Computed values

When a (010)-oriented α-HGaO<sub>2</sub> surface (film thickness 7.4 Å) is calculated with HSE12, the ionization potential (IP) is 8.05 eV.